Task: estimate the r2SCAN with HSE06's shift result for a-Si27B7.6O65.4 (remark: a learned potential made the glass).
Answer: theoretical Tauc gap 8.46 eV and refractive index n at λ = 633 nm 1.451

Q: What does r2SCAN with HSE06's shift give for a-Si23Ba11.3B3.4O62.3 (remark: a learned potential made the glass)?
A: The theoretical Tauc gap is 6.08 eV and the refractive index n at λ = 633 nm is 1.617.

Q: What does r2SCAN with HSE06's shift give for amorphous Ge30Si28Se42 (remark: a learned potential made the glass; this method failed a lab check: Tauc gap, between like materials)?
A: The theoretical Tauc gap is 1.08 eV.

Task: estimate the r2SCAN with HSE06's shift result for a-Ta16.5Hf7.6Zr6.4O69.4 (remark: a learned potential made the glass).
Answer: theoretical Tauc gap 4.78 eV and refractive index n at λ = 633 nm 2.132

Task: estimate the r2SCAN with HSE06's shift result for a-Al36.8Sc3.2O60 (remark: a learned potential made the glass).
Answer: theoretical Tauc gap 6.12 eV and refractive index n at λ = 633 nm 1.708

Q: What does r2SCAN with HSE06's shift give for a-Ge18Ti15.3O66.7 (remark: a learned potential made the glass)?
A: The theoretical Tauc gap is 4.30 eV and the refractive index n at λ = 633 nm is 1.941.

Task: estimate the r2SCAN with HSE06's shift result for a-Si31Mg9.9B2.2O20.5N36.4 (remark: a learned potential made the glass).
Answer: theoretical Tauc gap 4.84 eV and refractive index n at λ = 633 nm 1.873

Q: What does r2SCAN with HSE06's shift give for a-Zr27Y7.6O65.4 (remark: a learned potential made the glass)?
A: The theoretical Tauc gap is 5.28 eV and the refractive index n at λ = 633 nm is 2.114.

Q: What does r2SCAN with HSE06's shift give for a-Hf27Zr6.3O66.7 (remark: a learned potential made the glass)?
A: The theoretical Tauc gap is 5.31 eV and the refractive index n at λ = 633 nm is 2.110.

Q: What does r2SCAN with HSE06's shift give for a-Hf24Al5.4Ta2.7Zr1.7O66.2 (remark: a learned potential made the glass)?
A: The theoretical Tauc gap is 5.09 eV and the refractive index n at λ = 633 nm is 2.075.

Q: What does r2SCAN with HSE06's shift give for a-Hf31.7Sr2.4O65.9 (remark: a learned potential made the glass)?
A: The theoretical Tauc gap is 5.40 eV and the refractive index n at λ = 633 nm is 2.080.

Q: What does r2SCAN with HSE06's shift give for a-Si21.7Al6.6Zn5.8Na4.6O61.3 (remark: a learned potential made the glass)?
A: The theoretical Tauc gap is 5.25 eV and the refractive index n at λ = 633 nm is 1.526.